| Crystal | Space group | Case | Theory | Remark | CBM effective mass [mₑ] |
|---|---|---|---|---|---|
| ordered SrHf0.5Zr0.5O3 | Pmm2 | same cell size and shape as Sr2HfTiO6 | r2SCAN meta-GGA | - | 0.52 |
| LaLu2O6Y | R32 | - | LAK | - | 0.61 |
| BiNbO6Pb2 | Amm2 | -1% equibiaxial strain in (010) | r2SCAN meta-GGA | - | 0.60 |
| orthorhombic lanthanum tantalate | - | +1% equibiaxial strain in (001) | DFT (PBE) | - | 1.10 |
| ordered Hg0.125Mg0.875S0.75Se0.25 | Cm | - | DFT (PBE) | - | 0.25 |
| ordered PbHf0.5Ti0.5O3 | Amm2 | - | mBJ | doubtful | 1.32 |
| ordered Al0.5In0.5GaO3 | P-3m1 | +0.75% equibiaxial strain in (10-10) | DFT (PBEsol) | - | 0.22 |
| Hf3PtS8 | P2/m | - | WC | - | 0.68 |
| O8SeSnTe | P3m1 | same cell size and shape as SnMoTeO8 | PBE+D3(BJ) | - | 0.34 |
| ordered Hf0.5Ti0.5O2 | R-3m | - | DFT (PBEsol) | - | 0.96 |
| ordered Zr0.25Ti0.75O2 | C222 | -1.2% equibiaxial strain in (100) | GFN1-xTB (tight binding) | doubtful | 1.22 |
| ordered Sn0.5Si0.5O2 | Cmmm | at a pressure of 6 GPa | DFT (PBE) | - | 0.27 |